Computed values

Compound  Space group  Case  Functional  Surface energy [J/m2]
Mn3Co  Cmcm  (001)-oriented surface  r2SCAN  1.98